Computed values

Formula  Functional  Remark  Result
TlInSe2 (110)/CsCuO (110) junction  r2SCAN+rVV10  -  ideal work of separation (W_sep) 0.485 J m-2; shortest interatomic distance across the interface 2.60 Å; potential step due to the interface dipole 1.61 eV
Au3Zr–amorphous ZrO2 interface  DFT (r2SCAN)  a learned potential made the glass  work function of the separated electrode 3.92 eV; ideal work of separation with unrelaxed surfaces 2.02 J m-2
Co2MnSi (110)/Co2FeAl (110) junction  r2SCAN+rVV10  -  shortest interatomic distance across the interface 2.37 Å; ΔΦ (Co2MnSi relative to Co2FeAl) -0.0851 eV
SeO2 (100)/rhombohedral Al2O3 (11-23) junction  r2SCAN+rVV10  -  ideal work of separation (W_sep) 0.557 J m-2; shortest interatomic distance across the interface 1.87 Å; potential step due to the interface dipole -1.58 eV